First-principles data

compound, symmetry, case, method, remark, κph at T = 200 K [W/m-K], κph at T = 400 K [W/m-K], κph at T = 600 K [W/m-K]
4H-SiC, -, "Si-site Li (LiSi), 4H, Si(k) site, neutral charge state, 3 unpaired electrons, defect concentration 1×10²⁰ cm⁻³, directionally averaged", HSE06 (partly with r²SCAN force constants) + T-matrix and Boltzmann transport, "the same calculation in r2SCAN missed its lab check; leaves out scattering by the defect's spin or reorientation; the change in the bonds probably reaches beyond the atoms calculated; from a small supercell, whose images affect the defect strongly", 308, 144, 99.6
GaAs, -, "Ga-site P (PGa), charge q = 0, n_def = 1×10²⁰ cm⁻³", r²SCAN + T-matrix and Boltzmann transport, this method missed its lab check, 21.0, 13.2, 9.69
diamond (C), -, "substitutional N dopant (NC), net charge +1 per defect, number density 1 x 10^20/cm^3, scattering by free charge carriers excluded", r²SCAN + T-matrix and Boltzmann transport, this method missed its lab check on dopants that give free carriers, 4090, 1250, 819
wurtzite AlN, P63mc, "interstitial As, charge -1, no free-carrier scattering, 1e20 defects/cm³, averaged over directions", HSE06 (partly with r²SCAN force constants) + T-matrix and Boltzmann transport, "the same calculation in r2SCAN missed its lab check on dopants that give free carriers; the defect's scattering is probably a little low; rough, as a distortion around the defect is nearly unstable", 84.8, 63.2, 50.9
ZnInGaO4, "R3m, No. 160", "Zn-site Al (AlZn), orientationally averaged, ordered configuration, 1×10²⁰ cm⁻³ defects in the +1 charge state, without scattering by free carriers", HSE06 (partly with r²SCAN force constants) + T-matrix and Boltzmann transport, "the same calculation in r2SCAN missed its lab check on dopants that give free carriers; the defect's scattering is probably a little low; the real, disordered material conducts heat much less well", 38.6, 16.6, 10.6
zinc-blende GeSi, -, "F interstitial defect (F_i), ordered model, q = -1, n_def = 1×10²⁰ cm⁻³, without phonon-carrier scattering", HSE06 (partly with r²SCAN force constants) + T-matrix and Boltzmann transport, "the same calculation in r2SCAN missed its lab check on dopants that give free carriers; the real, disordered material conducts heat much less well", 131, 70.7, 49.6
diamond-cubic Ge, Fd-3m, "interstitial H, charge -1, no free-carrier scattering, 1e20 defects/cm³", HSE06 (partly with r²SCAN force constants) + T-matrix and Boltzmann transport, "the same calculation in r2SCAN missed its lab check on dopants that give free carriers; from a small supercell, whose images affect the defect strongly", 68.9, 36.7, 25.1
β-Ga2O3, C2/m, "As on Ga's site, octahedral Ga site, charge +2, no free-carrier scattering, 1e20 defects/cm³, averaged over directions", r²SCAN + T-matrix and Boltzmann transport, this method missed its lab check on dopants that give free carriers; the defect's scattering is probably a little low, 27.9, 12.6, 8.27
zinc-blende BN, -, "B-site Sb (SbB), charge q = 0, n_def = 1×10²⁰ cm⁻³", PBEsol (partly with r²SCAN force constants) + T-matrix and Boltzmann transport, "the same calculation in r2SCAN missed its lab check; from a small supercell, whose images affect the defect strongly", 304, 211, 193